Computed values

Compound & Case & Functional & Remark & Result \\
\hline
OH- and H-passivated Si(100)-2×1 (one of each per dimer, OH lining one side of the row and H the other) & Cl atom (bonded to Ta; one of 5 alike) of intact adsorbed TaCl5, coverage 0.85 per nm² & HSE06 ΔSCF on r2SCAN+rVV10 geometries & not checked against measurements; the surface is metastable, as it has a lower form & core-level Cl 2p3/2 binding-energy shift relative to Cl bonded to Ta in gaseous TaCl$_{5}$, a mean over 5 such atoms -2.52 eV \\
bare h-La$_{2}$O$_{3}$(0001) & Cl atom (bonded to Mo, and to La of the surface) of intact adsorbed MoO2Cl2, coverage 0.83 per nm² & r2SCAN ΔSCF on r2SCAN+rVV10 geometries & not checked against measurements; a little less sure, as it converged slowly & Cl 2p3/2 binding energy shift relative to Cl bonded to Mo in gas-phase MoO$_{2}$Cl$_{2}$ -3.34 eV; screening contribution to the Cl 2p3/2 binding energy shift with respect to Cl bound to Mo in gaseous MoO$_{2}$Cl$_{2}$ -1.24 eV \\
clean bixbyite In$_{2}$O$_{3}$(111) surface & Cl atom (in Cl4Ta; bonded to Ta; one of 2 alike) of reacted TaCl5 (split into Cl4Ta (on In and O) and Cl (on In)), coverage 0.56 per nm² & PBEsol ΔSCF on r2SCAN+rVV10 geometries & not checked against measurements; other products may be lower & core-level Cl 2p3/2 binding-energy shift relative to Cl bonded to Ta in gaseous TaCl$_{5}$, a mean over 5 such atoms -2.10 eV \\
Ir(111), with a quarter layer of O in fcc hollows (2×2) & Cl atom (in Cl4Nb; bonded to Nb, and to Ir of the surface; Cl-Nb 2.52 Å, Cl-surface Ir 2.42 Å; one of 2 alike) of reacted NbCl5 (split into Cl4Nb (on Ir and O) and Cl (on Ir)), coverage 0.98 per nm² & r2SCAN ΔSCF on r2SCAN+rVV10 geometries & not checked against measurements; other products may be lower & ΔE$_{B}$(Cl 2p3/2) + Φ(adsorbate-free surface), relative to the average over 5 Cl bonded to Nb in gaseous NbCl$_{5}$ -2.05 eV; initial-state part of the Cl 2p3/2 shift (relative to Cl bonded to Nb in gaseous NbCl5, a mean over 5 such atoms, after adding the adsorbate-free surface's work function) 0.39 eV; final-state (screening) part of the Cl 2p3/2 shift (relative to Cl bonded to Nb in gaseous NbCl5, a mean over 5 such atoms, after adding the adsorbate-free surface's work function) -2.44 eV \\